{"formula": "α-cristobalite SiO2(101) with 4.9 single silanols per nm²", "case": "reaction O-Mg(C5H5)* + N2H4 → O-Mg(NHNH2)* + CpH (co-reactant's ligand exchange; following O-H* + MgCp2 → O-Mg(C5H5)* + CpH; the grafted Mg is bonded to one O and one OH of the surface), 1.63 nm² cell", "xc": "transition-state theory on r²SCAN+rVV10", "remark": "this method missed its lab check on barriers; a lower path may exist; the products lie above the transition state", "log_10 r for barrier crossing from the gas phase (r in s⁻¹ per unoccupied site, p = 1 Torr, T = 300 °C)": 2.0, "log_10 r for barrier crossing from the gas phase (r in s⁻¹ per unoccupied site, p = 1 Torr, T = 400 °C)": 1.9, "log10 of the rate constant (s⁻¹) for reaction from the adsorbed state at 100 °C": -1.2, "log10 of the rate constant (s⁻¹) for reaction from the adsorbed state at 200 °C": 1.6, "log10 of the rate constant (s⁻¹) for reaction from the adsorbed state at 300 °C": 3.5, "log10 of the rate constant (s⁻¹) for reaction from the adsorbed state at 400 °C": 4.8}
{"formula": "bare InAs(110)", "case": "reaction H2Se(g) → SeH* + H* (dissociative adsorption; SeH goes to the In atom and H to the As atom) at two bonded surface atoms (bare In and bare As), periodic surface cell, 1.57 nm²", "xc": "transition-state theory on HSE06-D3(BJ)//r²SCAN+rVV10", "remark": "r2SCAN+rVV10 missed its lab check on barriers", "lg(r/s⁻¹) per free surface site, gas → TS, 1 Torr, 400 °C": 3.2, "lg(r/s⁻¹) per free surface site, gas → TS, 1 Torr, 550 °C": 3.1, "lg(r/s⁻¹) per free surface site, gas → TS, 1 Torr, 700 °C": 3.0, "log10 of the rate constant in s⁻¹ from the adsorbed state at 400 °C": 7.0, "log10 of the rate constant in s⁻¹ from the adsorbed state at 550 °C": 8.1, "log10 of the rate constant in s⁻¹ from the adsorbed state at 700 °C": 8.8}
{"formula": "a-Si2N2O (1.7 NH2 nm⁻², 3.4 OH nm⁻², 3.4 NH nm⁻²)", "case": "etch step (*N)(*O)2Si(NH2) + H2O(g) → (*N)(*O)2Si(OH) + NH3(g) (H2O replacing NH2), central Si with r(Si–O) = 1.63, 1.64 Å and r(Si–N) = 1.71, 1.72 Å before reaction, scissile bond 1.71 Å, A_cell = 1.18 nm²", "xc": "transition-state theory on rev-vdW-DF2//r²SCAN+rVV10", "remark": "r2SCAN+rVV10 missed its lab check on barriers; its edge-sharing tetrahedra may be unusually reactive; one patch of a glass that a learned potential made; one site of one small amorphous model; the surface is metastable, as it has a lower form", "common logarithm of the rate in s⁻¹ per empty site for crossing the barrier from the gas at 1 Torr and 250 °C": -2.5, "common logarithm of the rate in s⁻¹ per empty site for crossing the barrier from the gas at 1 Torr and 600 °C": -0.8, "log10 of the rate constant in s⁻¹ for reaction from the adsorbed state at 25 °C": -6.6, "log10 of the rate constant in s⁻¹ for reaction from the adsorbed state at 250 °C": 1.8, "log10 of the rate constant in s⁻¹ for reaction from the adsorbed state at 600 °C": 6.2}
{"formula": "slab of Ge(111) whose top-layer atoms are each capped with one H", "case": "etch step (*Ge)SiCl3 + HF(g) → *GeH + SiCl3F(g) (HF breaking the last Si-Ge back bond), supercell cross-section 1.25 nm²", "xc": "transition-state theory on HSE06-D3(BJ)//r²SCAN+rVV10", "remark": "r2SCAN+rVV10 missed its lab check on barriers", "common logarithm of the rate in s⁻¹ per empty site for crossing the barrier from the gas at 1 Torr and 25 °C": -26.0, "common logarithm of the rate in s⁻¹ per empty site for crossing the barrier from the gas at 1 Torr and 250 °C": -13.7, "common logarithm of the rate in s⁻¹ per empty site for crossing the barrier from the gas at 1 Torr and 600 °C": -7.0, "log10 of the rate constant in s⁻¹ for reaction from the adsorbed state at 25 °C": -19.8, "log10 of the rate constant in s⁻¹ for reaction from the adsorbed state at 250 °C": -6.4}
{"formula": "I/Si(100)-(2×1) with I-Si-Si-I dimers", "case": "etch step (*Si)2(*SiI)SiI + HF(g) → (*Si)2SiIF + *SiHI (HF breaking the Si-Si dimer bond), supercell cross-section 1.18 nm²", "xc": "transition-state theory on RPBE//r²SCAN+rVV10", "remark": "r2SCAN+rVV10 missed its lab check on barriers; a higher saddle may lie on the way; a lower path may exist; includes the strain of a crowded layer", "common logarithm of the rate in s⁻¹ per empty site for crossing the barrier from the gas at 1 Torr and 25 °C": -40.2, "common logarithm of the rate in s⁻¹ per empty site for crossing the barrier from the gas at 1 Torr and 250 °C": -21.6, "common logarithm of the rate in s⁻¹ per empty site for crossing the barrier from the gas at 1 Torr and 600 °C": -11.7}
{"formula": "fluorinated tetragonal (rutile) SnO2(110) with surface densities of 4.7 nm⁻² terminal F and 4.7 nm⁻² bridging F", "case": "etch step *SnF2 + HCl(g) → *SnF2-Cl + H (on 1 O) (HCl splitting its H-Cl bond), site Sn initially bonded to O at 2.02, 2.02, 2.03, 2.03 Å and F at 2.08, 2.08 Å, 1.29 nm² cell", "xc": "transition-state theory on r²SCAN+rVV10", "remark": "not checked against measurements; sensitive to the slab's thickness", "common logarithm of the rate in s⁻¹ per empty site for crossing the barrier from the gas at 1 Torr and 25 °C": -14.6, "common logarithm of the rate in s⁻¹ per empty site for crossing the barrier from the gas at 1 Torr and 250 °C": -7.4, "common logarithm of the rate in s⁻¹ per empty site for crossing the barrier from the gas at 1 Torr and 600 °C": -3.5}
{"formula": "diamond(100)-(2×1) surface whose dimer atoms each carry one H", "case": "etch step H2O2(g) → H2O (near the surface, with no covalent bond to it) + O (on a further C and a further H), with the surface's C-H parted (the first reaction of H2O2 near the C-C back bond of (*C)2(*CH)CH), 1.01 nm^2 surface supercell", "xc": "transition-state theory on r²SCAN+rVV10", "remark": "this method missed its lab check on barriers; another bond may react more easily; its electronic state is in doubt", "log10 of the pseudo-first-order rate constant in s⁻¹ per free site, from the gas at 1 Torr and 25 °C": -17.2, "log10 of the pseudo-first-order rate constant in s⁻¹ per free site, from the gas at 1 Torr and 250 °C": -8.5, "log10 of the pseudo-first-order rate constant in s⁻¹ per free site, from the gas at 1 Torr and 600 °C": -3.7, "log10 of the rate constant (s⁻¹) from the adsorbed state at 25 °C": -10.9, "log10 of the rate constant (s⁻¹) from the adsorbed state at 250 °C": -1.1}
{"formula": "otherwise hydrogen-terminated Ge(001) 2x1 surface", "case": "reaction Si3H8(g) → Si2H5* + SiH3* (dissociative adsorption; Si2H5 goes to the Ge atom and SiH3 to the Sn atom) at the two atoms of one dimer (bare Ge and bare Sn), periodic surface cell, 2.56 nm²", "xc": "transition-state theory on RPBE//r²SCAN+rVV10", "remark": "r2SCAN+rVV10 missed its lab check on barriers; one fragment hasn't reached its own site", "lg(r/s⁻¹) per free surface site, gas → TS, 1 Torr, 300 °C": -8.8, "lg(r/s⁻¹) per free surface site, gas → TS, 1 Torr, 400 °C": -7.5, "lg(r/s⁻¹) per free surface site, gas → TS, 1 Torr, 500 °C": -6.5}
{"formula": "LiF surface with (100) orientation", "case": "ligand transfer F* + HBr → Br* + HF, which hands Br to a top Li atom (originally bonded to 5 F), 1.18 nm^2 surface supercell", "xc": "transition-state theory on rev-vdW-DF2//r²SCAN+rVV10", "remark": "r2SCAN+rVV10 missed its lab check on barriers; a lower path may exist; the saddle may be that of another motion", "log10 of the pseudo-first-order rate constant in s⁻¹ per free site, from the gas at 1 Torr and 150 °C": -4.2, "log10 of the pseudo-first-order rate constant in s⁻¹ per free site, from the gas at 1 Torr and 250 °C": -2.8, "log10 of the pseudo-first-order rate constant in s⁻¹ per free site, from the gas at 1 Torr and 350 °C": -1.9, "log10 of the rate constant (s⁻¹) from the adsorbed state at 150 °C": 3.1, "log10 of the rate constant (s⁻¹) from the adsorbed state at 250 °C": 4.9, "log10 of the rate constant (s⁻¹) from the adsorbed state at 350 °C": 6.2}
{"formula": "β-Si3N4(0001) with mixed NH2 (6.0 per nm²) and NH (6.0 per nm²) termination", "case": "reaction N-SiCl3* + NH2 → N-SiCl2(NH2)* + Cl (ligand's substitution by a radical; following N-H* + SiCl4 → N-SiCl3* + HCl; the grafted Si is bonded to one NH of the surface), periodic surface cell, 1.50 nm²", "xc": "transition-state theory on r²SCAN+rVV10", "remark": "not checked against measurements; the products lie above the transition state", "lg(r/s⁻¹) per free surface site, gas → TS, 1 Torr, 100 °C": 0.6, "lg(r/s⁻¹) per free surface site, gas → TS, 1 Torr, 200 °C": 0.9, "lg(r/s⁻¹) per free surface site, gas → TS, 1 Torr, 300 °C": 1.1, "lg(r/s⁻¹) per free surface site, gas → TS, 1 Torr, 400 °C": 1.3, "log10 of the rate coefficient in s⁻¹ for crossing the barrier from the path's starting point at 100 °C": 6.2, "log10 of the rate coefficient in s⁻¹ for crossing the barrier from the path's starting point at 200 °C": 7.3}
{"formula": "3C-SiC(001)-2×1 with the rest of the surface covered by H", "case": "reaction SiCl2(g) + CH3* → CH2(SiHCl2)* (insertion in a surface bond) at a surface Si atom, neighbouring Si atom carrying H, lateral cell area 1.52 nm²", "xc": "transition-state theory on r²SCAN+rVV10", "remark": "not checked against measurements", "lg(r/s⁻¹) per free surface site, gas → TS, 1 Torr, 1100 °C": -3.3, "lg(r/s⁻¹) per free surface site, gas → TS, 1 Torr, 1350 °C": -2.4, "lg(r/s⁻¹) per free surface site, gas → TS, 1 Torr, 1600 °C": -1.7, "log10 of the rate constant in s⁻¹ from the adsorbed state at 1100 °C": 6.2}
{"formula": "bare (101) surface of anatase TiO2", "case": "reaction N2H4 → NHNH2* + H* (dissociative adsorption), slab area 1.16 nm² per cell", "xc": "transition-state theory on rev-vdW-DF2//r²SCAN+rVV10", "remark": "r2SCAN+rVV10 missed its lab check on barriers; a higher saddle may lie on the way", "log_10 r for barrier crossing from the gas phase (r in s⁻¹ per unoccupied site, p = 1 Torr, T = 300 °C)": 4.2, "log_10 r for barrier crossing from the gas phase (r in s⁻¹ per unoccupied site, p = 1 Torr, T = 400 °C)": 3.8, "log10 of the rate constant (s⁻¹) for reaction from the adsorbed state at 100 °C": 0.6, "log10 of the rate constant (s⁻¹) for reaction from the adsorbed state at 200 °C": 3.0, "log10 of the rate constant (s⁻¹) for reaction from the adsorbed state at 300 °C": 4.6, "log10 of the rate constant (s⁻¹) for reaction from the adsorbed state at 400 °C": 5.7}
{"formula": "uncovered AlN(10-10) surface", "case": "reaction H2 → H* + H* (dissociative adsorption), periodic surface cell, 0.93 nm²", "xc": "transition-state theory on RPBE//r²SCAN+rVV10", "remark": "r2SCAN+rVV10 missed its lab check on barriers", "lg(r/s⁻¹) per free surface site, gas → TS, 1 Torr, 100 °C": 2.9, "lg(r/s⁻¹) per free surface site, gas → TS, 1 Torr, 200 °C": 3.0, "lg(r/s⁻¹) per free surface site, gas → TS, 1 Torr, 300 °C": 3.1, "lg(r/s⁻¹) per free surface site, gas → TS, 1 Torr, 400 °C": 3.2}
{"formula": "monolayer h-BN", "case": "reaction NH3 → NH2* + H* (dissociative adsorption), 1.35 nm² cell", "xc": "transition-state theory on HSE06-D3(BJ)//r²SCAN+rVV10", "remark": "r2SCAN+rVV10 missed its lab check on barriers", "log_10 r for barrier crossing from the gas phase (r in s⁻¹ per unoccupied site, p = 1 Torr, T = 100 °C)": -20.3, "log_10 r for barrier crossing from the gas phase (r in s⁻¹ per unoccupied site, p = 1 Torr, T = 200 °C)": -15.7, "log_10 r for barrier crossing from the gas phase (r in s⁻¹ per unoccupied site, p = 1 Torr, T = 300 °C)": -12.6, "log_10 r for barrier crossing from the gas phase (r in s⁻¹ per unoccupied site, p = 1 Torr, T = 400 °C)": -10.4, "log10 of the rate constant (s⁻¹) for reaction from the adsorbed state at 100 °C": -14.4}
{"formula": "clean (10-10) face of ZnO in the wurtzite structure", "case": "etch step CF3I(g) → CF3 (on 1 O) + I (on 2 Zn) (CF3I breaking its C-I bond), supercell cross-section 1.34 nm²", "xc": "transition-state theory on RPBE//r²SCAN+rVV10", "remark": "not checked against measurements", "common logarithm of the rate in s⁻¹ per empty site for crossing the barrier from the gas at 1 Torr and 250 °C": -14.4, "common logarithm of the rate in s⁻¹ per empty site for crossing the barrier from the gas at 1 Torr and 600 °C": -7.9, "log10 of the rate constant in s⁻¹ for reaction from the adsorbed state at 25 °C": -17.8, "log10 of the rate constant in s⁻¹ for reaction from the adsorbed state at 250 °C": -4.8, "log10 of the rate constant in s⁻¹ for reaction from the adsorbed state at 600 °C": 2.2}
{"formula": "bare GaAs(110)", "case": "reaction Si2H6(g) → SiH3* + SiH3* (dissociative adsorption; SiH3 goes to the Ga atom and SiH3 to the As atom) at two top atoms that face each other across a trough (bare Ga and bare As), periodic surface cell, 1.35 nm²", "xc": "transition-state theory on RPBE//r²SCAN+rVV10", "remark": "r2SCAN+rVV10 missed its lab check on barriers", "lg(r/s⁻¹) per free surface site, gas → TS, 1 Torr, 400 °C": -13.2, "lg(r/s⁻¹) per free surface site, gas → TS, 1 Torr, 550 °C": -10.5, "lg(r/s⁻¹) per free surface site, gas → TS, 1 Torr, 700 °C": -8.6}
{"formula": "α-AlF3(11-20)", "case": "ligand transfer F* + SiCl2(CH3)2 → Cl* + SiFCl(CH3)2, which hands Cl to a top Al atom (originally bonded to 5 F), 1.39 nm^2 surface supercell", "xc": "transition-state theory on rev-vdW-DF2//r²SCAN+rVV10", "remark": "r2SCAN+rVV10 missed its lab check on barriers; the products lie above the transition state", "log10 of the pseudo-first-order rate constant in s⁻¹ per free site, from the gas at 1 Torr and 150 °C": 3.2, "log10 of the pseudo-first-order rate constant in s⁻¹ per free site, from the gas at 1 Torr and 250 °C": 2.4, "log10 of the pseudo-first-order rate constant in s⁻¹ per free site, from the gas at 1 Torr and 350 °C": 1.9, "log10 of the rate constant (s⁻¹) from the adsorbed state at 150 °C": 5.6, "log10 of the rate constant (s⁻¹) from the adsorbed state at 250 °C": 6.8, "log10 of the rate constant (s⁻¹) from the adsorbed state at 350 °C": 7.6}
{"formula": "OH- and H-capped Si0.5Ge0.5(100) (each dimer's Si bearing OH, its Ge bearing H, on alternate sides of the row)", "case": "etch step (*GeH)(*Si)2Si(OH) + HF(g) → (*GeH)(*Si)SiF(OH) + *SiH (HF breaking the Si-Si back bond), site Si initially bonded to O (1.66 Å), Si (2.35 Å), Si (2.37 Å) and Ge (2.47 Å), 1.22 nm² cell", "xc": "transition-state theory on RPBE//r²SCAN+rVV10", "remark": "r2SCAN+rVV10 missed its lab check on barriers; one random arrangement of the alloy", "log10 of the pseudo-first-order rate constant in s⁻¹ per free site, from the gas at 1 Torr and 25 °C": -19.4, "log10 of the pseudo-first-order rate constant in s⁻¹ per free site, from the gas at 1 Torr and 250 °C": -9.9, "log10 of the pseudo-first-order rate constant in s⁻¹ per free site, from the gas at 1 Torr and 600 °C": -4.7, "log10 of the rate constant (s⁻¹) from the adsorbed state at 25 °C": -13.8, "log10 of the rate constant (s⁻¹) from the adsorbed state at 250 °C": -2.4}